{"formula": "MgO", "case": "Ga(Mg)–V(Mg), ground-state configuration in each charge state", "xc": "HSE06", "remark": "the supercell may bias an open shell's anisotropy; not checked against measurements", "formation energy relative to the unstrained crystal at -1.5% hydrostatic volume strain, defect charge 0 [meV]": -4, "formation energy relative to the unstrained crystal at +1.5% hydrostatic volume strain, defect charge 0 [meV]": -2, "ΔEf at -2% biaxial strain in the (001) plane, lowest-energy defect orientation, q = 0 [meV]": -73, "ΔEf at +2% biaxial strain in the (001) plane, lowest-energy defect orientation, q = 0 [meV]": -68, "change in defect formation energy at -1% strain under uniaxial stress along [110] for charge state 0, most favorable orientation [meV]": -30, "change in defect formation energy at +1% strain under uniaxial stress along [110] for charge state 0, most favorable orientation [meV]": -14}
{"formula": "Si", "case": "S(Si)–N(i), ground-state configuration in each charge state", "xc": "HSE06", "formation energy relative to the unstrained crystal at -1.5% hydrostatic volume strain, defect charge 0 [meV]": 86, "formation energy relative to the unstrained crystal at +1.5% hydrostatic volume strain, defect charge 0 [meV]": -89, "change in defect formation energy at -1% strain under uniaxial stress along [110] for charge state 0, most favorable orientation [meV]": -35}
{"formula": "InP", "case": "Hf(In) center, ground-state configuration in each charge state", "xc": "HSE06", "change in defect formation energy at -1.5% volumetric strain under hydrostatic deformation, charge state +1, Fermi level at the VBM [meV]": 16, "change in defect formation energy at +1.5% volumetric strain under hydrostatic deformation, charge state +1, Fermi level at the VBM [meV]": -14, "strain-induced shift in formation energy under -2% in-plane biaxial strain on (001), q = +1, EF = E_VBM [meV]": 84, "strain-induced shift in formation energy under +2% in-plane biaxial strain on (001), q = +1, EF = E_VBM [meV]": 100, "ΔE^f (q = +1, EF = Ev, σ ∥ [110], ε = -1%) [meV]": 54, "ΔE^f (q = +1, EF = Ev, σ ∥ [110], ε = +1%) [meV]": 26}
{"formula": "ZrSiO4", "sg": "I41/amd", "case": "Al(Si)–P(Si), ground-state configuration in each charge state", "xc": "HSE06", "remark": "the pair may not be bound; not checked against measurements", "change in defect formation energy at -1.5% volumetric strain under hydrostatic deformation, charge state -2, Fermi level at the VBM [meV]": 229, "change in defect formation energy at +1.5% volumetric strain under hydrostatic deformation, charge state -2, Fermi level at the VBM [meV]": -242, "strain-induced shift in formation energy under -2% in-plane biaxial strain on (001), q = -2, EF = E_VBM [meV]": 137, "strain-induced shift in formation energy under +2% in-plane biaxial strain on (001), q = -2, EF = E_VBM [meV]": -172, "strain-induced shift in formation energy for the lowest-energy defect orientation, uniaxial stress along [100], -1% strain, q = -2, EF = E_VBM [meV]": 23, "strain-induced shift in formation energy for the lowest-energy defect orientation, uniaxial stress along [100], +1% strain, q = -2, EF = E_VBM [meV]": -55}
{"formula": "rutile SnO2", "sg": "P42/mnm", "case": "Ga(Sn)–Nb(Sn), ground-state configuration in each charge state", "xc": "HSE06", "remark": "the supercell may bias an open shell's anisotropy; not checked against measurements", "change in defect formation energy at -1.5% volumetric strain under hydrostatic deformation, charge state +1, Fermi level at the VBM [meV]": -102, "change in defect formation energy at +1.5% volumetric strain under hydrostatic deformation, charge state +1, Fermi level at the VBM [meV]": 89, "strain-induced shift in formation energy under -2% in-plane biaxial strain on (001), q = +1, EF = E_VBM [meV]": -139, "strain-induced shift in formation energy under +2% in-plane biaxial strain on (001), q = +1, EF = E_VBM [meV]": 80, "ΔE^f (q = +1, EF = Ev, σ ∥ [100], ε = -1%) [meV]": -15, "ΔE^f (q = +1, EF = Ev, σ ∥ [100], ε = +1%) [meV]": 9}
{"formula": "alpha-quartz SiO2", "sg": "P3221", "case": "N on O's site next to Zr on Si's site, in its lowest form at each charge", "xc": "HSE06", "remark": "the pair may not be bound; the supercell may bias an open shell's anisotropy; not checked against measurements", "formation energy relative to the unstrained crystal at -1.5% hydrostatic volume strain, defect charge 0 [meV]": 82, "formation energy relative to the unstrained crystal at +1.5% hydrostatic volume strain, defect charge 0 [meV]": -78, "strain-induced shift in formation energy under -2% in-plane biaxial strain on (001), charge state q = 0 [meV]": 200, "strain-induced shift in formation energy under +2% in-plane biaxial strain on (001), charge state q = 0 [meV]": -190, "change in defect formation energy at -1% strain under uniaxial stress along [100] for charge state 0, most favorable orientation [meV]": -17, "change in defect formation energy at +1% strain under uniaxial stress along [100] for charge state 0, most favorable orientation [meV]": -83}
{"formula": "ordered Hf0.5Zr0.5O2", "sg": "Pc", "case": "Ga(Hf)–W(Hf), ordered alloy, lowest-energy configuration for each charge state", "xc": "HSE06", "remark": "the supercell may bias an open shell's anisotropy; not checked against measurements", "change in defect formation energy at -1.5% volumetric strain under hydrostatic deformation, charge state -1, Fermi level at the VBM [meV]": -70, "change in defect formation energy at +1.5% volumetric strain under hydrostatic deformation, charge state -1, Fermi level at the VBM [meV]": 59, "strain-induced shift in formation energy under -2% in-plane biaxial strain on (001), q = -1, EF = E_VBM [meV]": -185, "strain-induced shift in formation energy under +2% in-plane biaxial strain on (001), q = -1, EF = E_VBM [meV]": 24, "ΔE^f (q = -1, EF = Ev, σ ∥ [100], ε = -1%) [meV]": -27, "ΔE^f (q = -1, EF = Ev, σ ∥ [100], ε = +1%) [meV]": 8}
{"formula": "baddeleyite-type HfO2", "case": "Lu(Hf)–Ti(Hf), ground-state configuration in each charge state", "xc": "HSE06", "remark": "the supercell may bias an open shell's anisotropy; not checked against measurements", "formation energy relative to the unstrained crystal at -1.5% hydrostatic volume strain, defect charge 0 [meV]": -3, "formation energy relative to the unstrained crystal at +1.5% hydrostatic volume strain, defect charge 0 [meV]": -5, "strain-induced shift in formation energy under -2% in-plane biaxial strain on (001), charge state q = 0 [meV]": 21, "strain-induced shift in formation energy under +2% in-plane biaxial strain on (001), charge state q = 0 [meV]": -64, "formation energy relative to the unstrained crystal at -1% strain under [100] uniaxial stress, defect charge 0 [meV]": 19, "formation energy relative to the unstrained crystal at +1% strain under [100] uniaxial stress, defect charge 0 [meV]": -24}